First-principles data

Al$_5$InSr$_3$Ba$_2$ (space group #187) was studied in r²SCAN, where its Drude plasma frequency equals 2.27 eV, its Fermi velocity v$_F$ (rms) equals 2.92 ×10⁵ m/s, its λ × ρ$_0$ equals 32.4 ×10⁻¹⁶ Ω m², its ω$_p$,min equals 2.26 eV, its maximum Drude plasma frequency equals 2.28 eV and its electrical resistivity times electron mean free path (ρ·λ) for transport along the best axis equals 30.6 ×10⁻¹⁶ Ω m².
Within r²SCAN, ZnCo$_2$Cr (space group #123) is found to have a Drude plasma frequency of 4.27 eV, a Fermi velocity v$_F$ (rms) of 3.86 ×10⁵ m/s, a λ × ρ$_0$ of 10.9 ×10⁻¹⁶ Ω m², an ω$_p$,min of 3.82 eV, a maximum Drude plasma frequency of 4.47 eV and an electrical resistivity times electron mean free path (ρ·λ) for transport along the best axis of 9.49 ×10⁻¹⁶ Ω m².
Within r²SCAN, YRh3Ge2 (space group P63/mmc) is found to have a Drude plasma frequency of 5.04 eV, a Fermi velocity v$_F$ (rms) of 6.62 ×10⁵ m/s, a λ × ρ$_0$ of 13.5 ×10⁻¹⁶ Ω m², an ω$_p$,min of 3.87 eV, a maximum Drude plasma frequency of 5.54 eV and an electrical resistivity times electron mean free path (ρ·λ) for transport along the best axis of 11.1 ×10⁻¹⁶ Ω m².
Within r²SCAN, CoNiB2 (space group Amm2) is found to have a Drude plasma frequency of 3.17 eV, a Fermi velocity v$_F$ (rms) of 3.47 ×10⁵ m/s, a λ × ρ$_0$ of 19.4 ×10⁻¹⁶ Ω m², an ω$_p$,min of 3.14 eV, a maximum Drude plasma frequency of 3.21 eV and an electrical resistivity times electron mean free path (ρ·λ) for transport along the best axis of 19.2 ×10⁻¹⁶ Ω m².